Simulation summary

trigonal AlGeO₃ in P3̄1m, #162
functional: DFT (PBEsol)
bulk modulus: 137 GPa

rhombohedral Ru₃V₂Ge₂ in R3m, #160
functional: DFT (PBEsol)
bulk modulus: 231 GPa